With DD-PBE0 on HSE06 geometries, we obtain for P on N's site in wurtzite GaN (space group P63mc) (charge +1, spin 1/2, about C1 symmetry, nucleus: Ga with 4 N at 1.92 to 1.97 Å, 4.98 Å from the atom with the most spin) a quadrupole coupling eQVzz/h of ⁶⁹Ga of 11.0 MHz and a net spin on the atom (in its Voronoi cell) of 0.004 electrons.
With B2GP-PLYP-D3(BJ)//ωB97X-D3(BJ), we obtain for homolytic In–allyl bond cleavage in gas-phase In(allyl) (remark: not checked against measurements; a structure keeps a stray imaginary mode) a bond dissociation energy at 0 K of 1.98 eV.
With transition-state theory on r²SCAN+rVV10, we obtain for the etch step (*O)2SiF2 + ClF3(g) → (*O)SiF3 + *OClF2 (ClF3 breaking the Si-O back bond; once the site has reacted with 1 HF) on α-cristobalite SiO2(101) with 4.9 F per nm² (1.63 nm² cell) (remark: this method missed its lab check on barriers; a lower path may exist) a log10 of the rate of crossing the barrier in s⁻¹ (from the gas at 1 Torr, per free site, 25 °C) of -7.9, a log10 of the rate of crossing the barrier in s⁻¹ (from the gas at 1 Torr, per free site, 250 °C) of -4.4, a log10 of the rate of crossing the barrier in s⁻¹ (from the gas at 1 Torr, per free site, 600 °C) of -2.3, a log10 of the rate constant of crossing the barrier in s⁻¹ (from the adsorbed state, 25 °C) of -2.0, a log10 of the rate constant of crossing the barrier in s⁻¹ (from the adsorbed state, 250 °C) of 3.6 and a log10 of the rate constant of crossing the barrier in s⁻¹ (from the adsorbed state, 600 °C) of 6.5.
With HSE06-D3(BJ) on r²SCAN+rVV10 geometries, we obtain for a parallel bilayer of InSe midway between AbbA BccB and AbbA CaaC stacking (at +4% biaxial strain, sites lettered from the bottom, anions in capitals) (remark: not checked against measurements; sensitive to the layer spacing, which this method didn't relax) an energy relative to AbbA BccB stacking of 38.04 meV per unit cell.
Calculations on interstitial iron (Fe_{i}) in monoclinic HfO2 (charge +3, spin 3/2, about Ci symmetry, nucleus: Hf with 7 O at 2.04 to 2.29 Å, 3.8 Å from the atom with the most spin, mean of 2 alike) with r²SCAN on HSE06 geometries yield a net spin on the atom (in its Voronoi cell) of 0.002 electrons.
With ωB97X-D3(BJ), we obtain for gaseous Fe(OH) (name: hydroxoiron) (remark: a ground state's spin is unsure) a Fe-O distance of 1.799 Å.
With r2SCAN, we obtain for Si substituting for Al at the Σ5 (310)[001] symmetric tilt grain boundary in NiAl with the CsCl structure (Al substitutional site, 1.3 Å off the boundary plane, 1 solute/0.78 nm²) (remark: not checked against measurements) a segregation energy from a substitutional site in bulk NiAl (negative if bound) of -0.26 eV.
Calculations on the etch step (*Ge)2(*GeCl)GeCl → (*Ge)2GeCl2 + *Ge (Cl moving from its neighbour; once the site has reacted with 1 Cl2) on clean p(2×2)-reconstructed Ge(100) surface with buckled dimers (surface area of 1.28 nm² per cell) with r²SCAN+rVV10 (remark: this method missed its lab check on barriers; other bonds change too; the product isn't quite the equation's) yield a reverse barrier of 1.17 eV.
With harmonic transition-state theory on r²SCAN+rVV10//rev-vdW-DF2, we obtain for the reaction SiClI* → SiI* + Cl* on Si-terminated IrSi(011) (axes b < a < c) (remark: the same calculation in rev-vdW-DF2 missed its lab check on barriers; an adsorbate has partly split) a log10 of the backward rate constant in s⁻¹ (300 °C, per site at unit coverages) of 8.7.
Calculations on normal Si-Si bond near the interface between Si(001) and Si4O5N2 (1.0 Å into the Si from interface 1, total charge 0, reaction: among the atoms of Si-Si + HCl, a step that breaks Si-Si and Cl-H and forms Si-H, Si-Cl and Si-H) with r²SCAN + harmonic transition-state theory (remark: one path at one site in one model; a more direct path may be much lower; only H's modes are counted; no tunnelling; not checked against measurements) yield a kinetic isotope effect on the forward rate, hydrogen over deuterium (at 125 °C) of 2.4, a kinetic isotope effect on the forward rate, hydrogen over deuterium (at 400 °C) of 1.8, a kinetic isotope effect on the reverse rate, hydrogen over deuterium (at 125 °C) of 2.0 and a kinetic isotope effect on the reverse rate, hydrogen over deuterium (at 400 °C) of 1.6.
With ωB97M-V/SMD//B3LYP-D4 with no outer waters, we obtain for the aqueous conversion of [Sn(C6H4O2)(OH)2(H2O)2] (octahedral, singlet, ligand bound by 2 phenolic O) to [Sn(C6H4O2)(OH)2(H2O)] (trigonal bipyramidal, singlet, ligand bound by 2 phenolic O) (balanced by liquid water; ligand, in any protonation state: catecholate) (remark: not checked against measurements) a standard Gibbs energy change at 25 °C of 18.0 kJ/mol.
With DLPNO-CCSD(T)/CBS//B3LYP-D4 plus ωB97M-V/SMD solvation, we obtain for the Si–N scission reaction between F⁻ and a water-solvated silicon nitride cluster (Si(OH)2F-NHSiH3) (1 M etchant, 3 more waters treated explicitly, associative channel) (remark: this method missed its lab check) a Gibbs energy of the reactant complex relative to the separated reactants (25 °C) of 18.1 kJ/mol, a Gibbs energy of the first transition state relative to the separated reactants (Si-F forms, 25 °C) of 28.0 kJ/mol, a Gibbs energy of the first intermediate relative to the separated reactants (adduct, 25 °C) of 0.2 kJ/mol, a Gibbs energy of the second transition state relative to the separated reactants (H transfer, 25 °C) of 62.0 kJ/mol, a Gibbs energy of the second intermediate relative to the separated reactants (adduct, 25 °C) of 54.6 kJ/mol and a Gibbs energy of the third intermediate relative to the separated reactants (adduct, 25 °C) of 33.4 kJ/mol.